DFT results

Ba2CuSn2F14 (space group C2/c, No. 15), 119Sn Mössbauer spectrum by r2SCAN meta-GGA => isomeric shift of Sn referred to CaSnO3 or SnO2 -0.23 mm/s, quadrupole splitting ΔE_Q of Sn -0.63 mm/s, EFG tensor eigenvalue V_zz for Sn 7.20 ×10²¹ V/m², EFG asymmetry parameter η at the Sn site 0.56
AgZnSn (space group C2/m, No. 12), 119Sn Mössbauer spectrum by r2SCAN meta-GGA => isomeric shift of Sn referred to CaSnO3 or SnO2 2.48 mm/s, quadrupole splitting ΔE_Q of Sn -0.50 mm/s, EFG tensor eigenvalue V_zz for Sn 5.85 ×10²¹ V/m², EFG asymmetry parameter η at the Sn site 0.41